Computed values

| crystal | method | remark | thermochemical reaction threshold ΔE(0 K) [eV] |
|---|---|---|---|
| electron-impact polar dissociation of MnO gas to O⁻ + Mn⁺ | PBE0-D3(BJ)//ωB97X-D3(BJ) | not checked against measurements | 9.73 |
| dissociative electron capture by gaseous CH2ClBr to give CH2Cl + Br⁻ | r²SCAN-D4//ωB97X-D3(BJ) | not checked against measurements | -0.75 |
| gas-phase ion-pair formation e⁻ + ZrCl4(NMe3) → ZrCl4⁻ + NMe3⁺ + e⁻ | B2GP-PLYP-D3(BJ)//ωB97X-D3(BJ) | not checked against measurements | 7.32 |
| ion-pair production in the gas phase (e + MgCl(OH) → MgCl⁺ + OH⁻ + e) | ωB97M-V//ωB97X-D3(BJ) | not checked against measurements | 10.58 |
| gas-phase dissociative ionization e⁻ + GaHEt2 → GaEt2 + H⁺ + 2 e⁻ | ωB97M-V//ωB97X-D3(BJ) | not checked against measurements | 16.85 |
| gas-phase electron-impact dissociative ionization e + ZrHF → ZrH⁺ + F + 2e | B2GP-PLYP-D3(BJ)//ωB97X-D3(BJ) | not checked against measurements | 13.33 |
| gas-phase dissociative electron attachment e⁻ + Hf(NMe2)3(OMe) → Hf(NMe2)2(OMe)⁻ + NMe2 | PBE0-D3(BJ)//ωB97X-D3(BJ) | not checked against measurements | 3.77 |
| gas-phase electron-impact dissociative ionization e + TaCl4I → TaCl4⁺ + I + 2e | PBE0-D3(BJ)//ωB97X-D3(BJ) | not checked against measurements | 9.34 |
| the gas-phase dissociative electron attachment e⁻ + SbClBr → SbBr⁻ + Cl | PBE0-D3(BJ)//ωB97X-D3(BJ) | not checked against measurements | 1.67 |
| the gas-phase dissociative electron attachment e⁻ + SiH2(CF3) → SiH(CF3) + H⁻ | B2GP-PLYP-D3(BJ)//ωB97X-D3(BJ) | not checked against measurements | 2.33 |
| the gas-phase dissociative electron attachment e⁻ + Rh(OMe) → Rh⁻ + OCH3 | B2GP-PLYP-D3(BJ)//ωB97X-D3(BJ) | not checked against measurements; an atom's spin-orbit lowering may be too small | 1.51 |
| dissociative electron capture by gaseous SiHClI to give SiClI + H⁻ | B2GP-PLYP-D3(BJ)//ωB97X-D3(BJ) | not checked against measurements | 1.53 |